First-principles data

the cubic IrNiSi (110) surface (No. 216) (3.8 Å film) was studied in HSE, where its calculated energy band gap equals 0.0 eV. The (100) surface of CdZn4SSe4 (I-4m2) (8.0 Å film) was studied in HSE, where its calculated energy band gap equals 2.6 eV. HfTi2C2N (I4mm) was studied in r²SCAN, where its calculated energy band gap equals 0.0 eV. A freestanding sheet of orthorhombic Sc2O2ClBr (No. 25) (1 layer) was studied in GW (G0W0 from r2SCAN), where its calculated energy band gap equals 7.1 eV. Within HSE, the orthorhombic Tl2Cu2GeTe4 (110) surface (No. 42) (8.3 Å film) is found to have a calculated energy band gap of 1.5 eV. Within HSE, A15 Ta3Sn is found to have a calculated energy band gap of 0.0 eV. In the lab, Ta3Sn (Pm-3n) shows a band gap of 0 eV (A15, a metal, no gap). the tetragonal Ba2HfO4 (001) surface (No. 139) (20.0 Å film) was studied in PBE0@PBE, where its calculated energy band gap equals 4.8 eV. the tetragonal TiPtPdAu (100) surface (No. 119) (5.9 Å film) was studied in r2SCAN+SOC, where its calculated energy band gap equals 0.0 eV. the hexagonal Ca2Pd3Sb (10-10) surface (No. 194) (14.5 Å film) was studied in HSE12s, where its calculated energy band gap equals 0.0 eV. the tetragonal MgMnSi (100) surface (No. 129) (5.7 Å film) was studied in r²SCAN, where its calculated energy band gap equals 0.0 eV. the triclinic InSeO3F (010) surface (No. 2) (12.4 Å film) was studied in HSE, where its calculated energy band gap equals 4.1 eV. Within HSE, the CoSb2-type IrN2 (001) surface (9.3 Å film) is found to have a calculated energy band gap of 0.0 eV. The (11-20) surface of Hf3TiP4 (P3m1) (3.6 Å film) was studied in HSE, where its calculated energy band gap equals 0.0 eV. Within HSE, monoclinic CaPb2SnS4 (No. 10) is found to have a calculated energy band gap of 0.5 eV. Within DFT-LDA, the triclinic AuGaTe3 (001) surface (No. 2) (12.5 Å film) is found to have a calculated energy band gap of 0.0 eV. Within optB88-vdW, Y6Ag4AlGa (C2/m) is found to have a calculated energy band gap of 0.0 eV. the tetragonal Cs2IrCl4Br2 (100) surface (No. 139) (3.7 Å film) was studied in HSE (remark: doubtful: the cells may be in different spin or electronic states, so their differences needn't come from the stated change), where its calculated energy band gap equals 1.4 eV. Within r²SCAN, tetragonal YNi2Zn4 (No. 136) is found to have a calculated energy band gap of 0.0 eV. Within N12, the trigonal Y3PBi2 (10-10) surface (No. 164) (14.6 Å film) is found to have a calculated energy band gap of 0.0 eV. the tetragonal RhCu4Zn5 (101) surface (No. 123) (5.8 Å film) was studied in r²SCAN, where its calculated energy band gap equals 0.0 eV. Within HSE, the (010) surface of KAuSe (Cmcm) (4.1 Å film) is found to have a calculated energy band gap of 2.7 eV. Ru2Rh3Pt2 (C2/m) was studied in HSE12s, where its calculated energy band gap equals 0.0 eV. Within HSE12s, Ag2CuIn4 (C2/m) is found to have a calculated energy band gap of 0.0 eV. Within WC, the (110) surface of Cs5F4Cl (C2/m) (8.1 Å film) is found to have a calculated energy band gap of 4.3 eV. cubic Pd2Ni6N (No. 225) was studied in HSE, where its calculated energy band gap equals 0.0 eV. the orthorhombic CrMoAs2 (010) surface (No. 26) (18.7 Å film) was studied in GGA-PBEsol, where its calculated energy band gap equals 0.0 eV. trigonal MnFe2Ni (No. 156) was studied in HSE, where its calculated energy band gap equals 0.0 eV. Within HSE, orthorhombic BaSrAl2 (No. 63) is found to have a calculated energy band gap of 0.0 eV. The (110) surface of HfNb2Mo (P4/mmm) (6.8 Å film) was studied in HSE, where its calculated energy band gap equals 0.0 eV. Within HSE06@PBE, triclinic LiC2HO2 (No. 2) is found to have a calculated energy band gap of 4.7 eV. Within r²SCAN, monoclinic TiInSn (No. 11) is found to have a calculated energy band gap of 0.0 eV. Within r²SCAN, a (10-10)-oriented slab of Sr2Zn6Ga3 (about 13 Å thick (on the ordered crystal's own axes), with In for the outermost Ga) is found to have a calculated energy band gap of 0.0 eV.